DFT results

Calculations on atomic Si on the stepped Mo(321) surface (1.8 Si atoms/nm², most stable site) with rev-vdW-DF2 (remark: this method missed its lab check on pure metals) yield an adsorption energy of Si w.r.t. the bulk Si chemical potential, negative if exothermic of -1.56 eV. With BEEF-vdW on rescaled rev-vdW-DF2 geometries, we obtain for atomic C on the Si-terminated MnP-type RhSi(011) surface (axes b < a < c, 1.3 C atoms/nm², most stable site) (remark: the same calculation in rev-vdW-DF2 missed its lab check on pure metals) a ΔE_ads(C) vs. CH₄(g) − 2 H₂(g) (< 0 exothermic) of 2.90 eV. Calculations on atomic chlorine on the (111) surface of ferromagnetic nickel (2.1 Cl atoms/nm², most stable site) with rev-vdW-DF2 (remark: this method missed its lab check on pure metals) yield an E_ads of Cl vs. HCl(g) − ½ H₂(g), negative if exothermic of -1.40 eV. With RPBE on rescaled rev-vdW-DF2 geometries, we obtain for C_ad on NiAl(100) (Al termination) (1.5 C atoms/nm², most stable site) (remark: the same calculation in rev-vdW-DF2 missed its lab check on pure metals; the clean slab may be magnetic) a ΔE_ads(C) vs. CH₄(g) − 2 H₂(g) (< 0 exothermic) of 1.45 eV. With rev-vdW-DF2, we obtain for atomic S on the Ru(10-11) surface (1.5 S atoms/nm², most stable site) (remark: this method missed its lab check on pure metals) an energy of adsorption per S atom from H₂S gas with release of H₂ gas (negative for an exothermic process) of -3.13 eV. Calculations on atomic sulfur on the (0001) surface of ferromagnetic cobalt (2.1 S atoms/nm², most stable site) with BEEF-vdW on rescaled rev-vdW-DF2 geometries (remark: the same calculation in rev-vdW-DF2 missed its lab check on pure metals) yield an energy of adsorption per S atom from H₂S gas with release of H₂ gas (negative for an exothermic process) of -1.82 eV. With BEEF-vdW on rescaled rev-vdW-DF2 geometries, we obtain for atomic F on the Ti(0001) surface (1.9 F atoms/nm², most stable site) (remark: the same calculation in rev-vdW-DF2 missed its lab check on pure metals; magnetic, but relaxed without spin) an E_ads of F vs. HF(g) − ½ H₂(g), negative if exothermic of -2.88 eV.